Relaxed structures from a DFT study of an extra C atom in amorphous Ru72B28

They can include metastable forms, forms that only their symmetry keeps from distorting, and reference structures, such as a clean host or a free molecule. Many lattices were held, and may come from another functional. Learned potentials proposed many of the starting structures, and made any amorphous part.

A cell of the glass after its guest was taken out (30 B and 78 Ru atoms), relaxed in r2SCAN:
108
Lattice="11.254 -0.0861 0.1112 -0.0839 10.5414 -0.0226 0.1088 -0.0216 10.7288" pbc="T T T"
B 4.904 4.236 0.065
B 5.733 7.289 0.102
Ru 7.869 7.31 0.113
Ru 6.965 3.35 0.193
Ru 10.732 6.711 0.173
Ru 2.895 3.514 0.271
Ru 6.066 9.47 0.292
Ru 4.909 1.329 0.443
Ru 2.167 0.867 0.912
B 2.579 7.672 0.918
B 10.464 2.271 1.039
B 8.069 5.206 1.042
Ru 0.851 8.998 1.14
B 8.68 2.57 1.303
Ru 1.615 5.708 1.385
B 7.94 10.015 1.425
Ru 6.096 5.852 1.638
Ru 9.475 8.61 1.746
Ru 4.471 7.833 1.778
Ru 7.109 1.255 1.939
Ru 10.071 4.748 1.872
Ru 0.903 3.086 2.094
Ru 4.974 3.512 2.075
Ru 10.999 0.461 2.177
B 2.864 4.139 2.338
B 10.802 6.761 2.261
Ru 4.114 10.235 2.407
Ru 6.866 8.612 2.725
B 5.186 1.519 2.786
Ru 7.615 3.946 2.82
Ru 8.423 6.52 2.755
Ru 3.058 1.998 3.101
Ru 2.2 7.758 3.093
Ru 9.705 2.45 3.193
Ru 1.689 10.278 3.237
Ru 3.885 5.743 3.288
Ru 8.8 10.394 3.53
Ru 11.08 8.43 3.688
B 5.686 4.598 3.824
Ru 0.423 5.91 3.837
B 0.064 3.751 3.963
Ru 6.063 0.126 4.311
Ru 6.362 6.573 4.324
Ru 4.337 8.295 4.334
Ru 0.669 1.732 4.497
Ru 2.231 3.966 4.48
Ru 5.153 2.668 4.625
Ru 9.471 4.754 4.586
Ru 7.701 1.995 4.691
Ru 8.737 7.995 4.92
B 6.68 8.715 4.894
Ru 3.574 0.36 4.962
B 9.767 1.196 5.074
Ru 2.37 6.495 5.419
Ru 1.752 8.956 5.441
B 8.002 6.137 5.599
Ru 7.08 4.23 5.721
Ru 10.598 9.89 5.681
Ru 4.5 5.021 5.808
Ru 7.863 10.284 6.032
Ru 0.273 4.478 6.184
Ru 10.982 7.094 6.253
B 10.952 1.347 6.516
B 4.155 7.566 6.489
Ru 3.468 2.56 6.598
Ru 9.38 2.739 6.638
B 2.471 4.628 6.577
Ru 5.413 9.282 6.553
Ru 1.672 0.612 6.721
Ru 5.969 1.435 6.74
B 5.472 3.5 6.978
B 8.336 7.349 6.957
B 9.331 8.887 7.041
B 3.976 0.475 7.143
Ru 6.236 6.694 7.056
Ru 9.123 5.263 7.227
B 1.515 7.496 7.302
B 7.826 1.269 7.714
B 5.022 5.016 7.947
Ru 3.217 6.317 7.937
Ru 3.022 9.112 7.875
Ru 0.417 9.192 7.917
Ru 9.641 0.379 8.125
Ru 0.321 2.25 8.283
Ru 7.448 3.286 8.297
Ru 7.423 8.938 8.35
Ru 0.401 5.862 8.386
Ru 2.275 3.818 8.486
B 10.412 3.901 8.48
B 7.779 6.653 8.607
Ru 9.681 7.539 8.746
Ru 5.213 0.003 8.899
Ru 2.839 1.195 8.96
Ru 4.86 2.987 8.953
Ru 5.08 7.974 8.981
Ru 6.317 5.435 9.534
Ru 1.78 7.648 9.753
Ru 7.335 0.996 9.878
Ru 9.484 2.367 9.922
Ru 9.096 5.02 9.891
B 1.977 5.471 9.896
B 11.075 8.721 10.115
Ru 11.34 0.328 10.233
B 1.408 2.204 10.265
Ru 8.942 9.655 10.28
Ru 0.348 4.029 10.383
Ru 3.951 6.101 10.592
Ru 3.567 9.526 10.658

A cell of the glass after its guest was taken out (30 B and 78 Ru atoms), relaxed in r2SCAN:
108
Lattice="11.254 -0.0861 0.1112 -0.0839 10.5414 -0.0226 0.1088 -0.0216 10.7288" pbc="T T T"
B 4.91 4.245 0.073
B 5.741 7.278 0.088
Ru 7.881 7.301 0.115
Ru 6.97 3.353 0.194
Ru 10.731 6.712 0.176
Ru 2.9 3.513 0.281
Ru 6.073 9.455 0.273
Ru 4.901 1.316 0.453
Ru 2.16 0.87 0.904
B 2.585 7.675 0.913
B 8.072 5.199 1.041
B 10.461 2.288 1.061
Ru 0.849 9.003 1.14
B 8.677 2.572 1.324
Ru 1.627 5.717 1.375
B 7.939 10.026 1.411
Ru 6.09 5.835 1.616
Ru 9.474 8.623 1.745
Ru 4.483 7.822 1.769
Ru 7.101 1.258 1.95
Ru 10.075 4.753 1.878
Ru 0.905 3.101 2.107
Ru 4.985 3.498 2.078
Ru 10.999 0.474 2.18
B 2.867 4.139 2.345
B 10.787 6.764 2.267
Ru 4.107 10.213 2.422
Ru 8.42 6.532 2.734
Ru 6.861 8.631 2.725
B 5.178 1.499 2.795
Ru 7.621 3.953 2.831
Ru 3.059 1.994 3.092
Ru 2.216 7.766 3.09
Ru 9.707 2.469 3.218
Ru 1.684 10.28 3.239
Ru 3.892 5.734 3.288
Ru 8.8 10.394 3.528
Ru 11.088 8.422 3.686
B 5.683 4.584 3.831
Ru 0.451 5.904 3.821
B 0.063 3.76 3.977
Ru 6.061 0.113 4.313
Ru 6.37 6.562 4.301
Ru 4.353 8.286 4.336
Ru 0.674 1.735 4.495
Ru 2.246 3.956 4.492
Ru 5.144 2.656 4.629
Ru 9.472 4.809 4.588
Ru 7.688 1.984 4.689
Ru 8.735 7.986 4.907
B 6.68 8.699 4.908
Ru 3.572 0.363 4.962
B 9.765 1.186 5.071
Ru 2.376 6.498 5.415
Ru 1.748 8.954 5.439
B 7.987 6.136 5.606
Ru 7.077 4.218 5.72
Ru 10.597 9.886 5.675
Ru 4.496 5.008 5.806
Ru 7.863 10.281 6.032
Ru 0.273 4.487 6.17
Ru 10.984 7.08 6.239
B 10.949 1.342 6.514
B 4.132 7.597 6.497
Ru 3.467 2.561 6.609
Ru 9.386 2.743 6.615
B 2.469 4.631 6.585
Ru 5.41 9.291 6.558
Ru 1.67 0.612 6.723
Ru 5.968 1.442 6.745
B 5.475 3.508 6.994
Ru 6.227 6.7 7.043
B 8.332 7.355 6.951
B 9.337 8.886 7.045
B 3.974 0.477 7.144
Ru 9.113 5.263 7.23
B 1.501 7.494 7.303
B 7.822 1.261 7.716
Ru 3.211 6.32 7.931
Ru 3.014 9.11 7.87
Ru 0.406 9.193 7.915
B 5.007 5.024 7.952
Ru 9.641 0.387 8.121
Ru 0.32 2.256 8.279
Ru 7.464 3.276 8.3
Ru 7.421 8.945 8.347
Ru 0.396 5.853 8.386
Ru 2.282 3.819 8.499
B 10.395 3.892 8.477
B 7.768 6.664 8.595
Ru 9.675 7.531 8.744
Ru 5.215 0.007 8.902
Ru 2.844 1.195 8.959
Ru 4.868 2.985 8.965
Ru 5.078 7.978 8.974
Ru 6.324 5.433 9.521
Ru 1.773 7.649 9.751
Ru 7.339 0.994 9.889
Ru 9.491 2.361 9.94
Ru 9.107 5.015 9.891
B 1.972 5.476 9.891
B 11.072 8.724 10.114
Ru 11.344 0.33 10.229
B 1.416 2.21 10.255
Ru 8.947 9.652 10.273
Ru 0.35 4.029 10.389
Ru 3.951 6.1 10.575
Ru 3.569 9.525 10.663

A cell of the glass with one added C atom (30 B, 1 C and 78 Ru atoms), relaxed in r2SCAN:
109
Lattice="11.254 -0.0861 0.1112 -0.0839 10.5414 -0.0226 0.1088 -0.0216 10.7288" pbc="T T T"
B 4.932 4.277 0.086
Ru 7.905 7.315 0.087
Ru 7.006 3.39 0.197
Ru 10.733 6.736 0.219
Ru 6.094 9.418 0.236
Ru 2.923 3.564 0.323
Ru 4.897 1.285 0.497
Ru 2.108 0.985 0.855
B 2.625 7.702 0.922
B 8.073 5.219 1.033
Ru 0.889 9.088 1.123
B 10.428 2.389 1.21
Ru 1.668 5.792 1.325
B 7.953 10.173 1.311
B 8.674 2.636 1.433
Ru 6.067 5.82 1.555
Ru 9.476 8.683 1.718
Ru 4.543 7.836 1.773
Ru 10.06 4.765 1.877
Ru 7.078 1.333 2.063
Ru 5.008 3.501 2.078
Ru 10.981 0.557 2.21
Ru 0.906 3.199 2.184
B 10.642 6.792 2.327
B 2.875 4.185 2.379
Ru 4.066 10.199 2.463
Ru 8.373 6.593 2.676
Ru 6.925 8.745 2.656
B 5.123 1.494 2.824
Ru 7.62 4.002 2.862
Ru 3.047 2.027 3.075
Ru 2.241 7.824 3.077
Ru 1.661 10.334 3.246
Ru 3.903 5.757 3.291
Ru 9.716 2.564 3.353
Ru 8.821 10.439 3.507
Ru 0.531 5.918 3.747
Ru 11.106 8.456 3.67
B 5.683 4.61 3.837
B 0.068 3.807 4.071
Ru 6.016 0.097 4.313
Ru 6.365 6.619 4.251
Ru 4.336 8.306 4.363
Ru 0.685 1.761 4.514
Ru 2.301 3.963 4.534
Ru 5.105 2.705 4.64
Ru 9.481 5.043 4.581
Ru 7.628 1.981 4.7
Ru 8.75 8.01 4.849
B 6.673 8.713 4.889
Ru 3.555 0.398 4.973
B 9.694 1.161 5.123
Ru 2.374 6.551 5.411
Ru 1.715 8.996 5.427
B 7.944 6.203 5.592
Ru 7.08 4.252 5.681
Ru 10.556 9.903 5.662
Ru 4.505 5.065 5.838
Ru 7.835 10.271 6.018
Ru 0.305 4.602 6.137
Ru 10.999 7.071 6.219
Ru 9.504 2.889 6.406
B 10.923 1.341 6.524
B 4.208 7.51 6.485
Ru 3.472 2.584 6.63
B 2.479 4.67 6.607
Ru 5.391 9.275 6.58
Ru 1.654 0.662 6.716
Ru 5.936 1.473 6.724
B 8.354 7.446 6.925
B 5.539 3.557 7.011
Ru 6.273 6.726 7.036
B 3.981 0.486 7.145
B 9.37 8.973 7.139
Ru 9.075 5.351 7.229
B 1.433 7.529 7.34
Ru 2.974 9.107 7.832
Ru 3.17 6.333 7.937
B 7.4 0.722 7.968
B 4.976 5.037 7.973
Ru 0.318 9.284 7.956
Ru 9.528 0.556 8.103
Ru 0.254 2.362 8.24
Ru 7.607 3.091 8.28
Ru 7.394 8.958 8.34
B 10.176 3.848 8.38
Ru 0.377 5.815 8.434
Ru 2.323 3.819 8.507
B 7.803 6.65 8.586
Ru 9.698 7.507 8.737
Ru 5.322 0.078 8.893
Ru 2.859 1.202 8.969
Ru 4.951 2.989 8.964
Ru 5.057 8.008 8.951
Ru 6.374 5.396 9.47
B 1.719 9.839 9.559
Ru 1.754 7.646 9.755
Ru 9.169 5.024 9.902
B 2.006 5.447 9.874
Ru 9.52 2.422 10.046
Ru 7.392 1.034 10.072
Ru 11.312 0.394 10.199
C 1.584 2.31 10.194
B 10.972 8.756 10.204
Ru 8.96 9.665 10.225
Ru 0.427 3.973 10.429
Ru 3.983 6.131 10.545
Ru 3.567 9.533 10.706
B 5.88 7.244 10.769
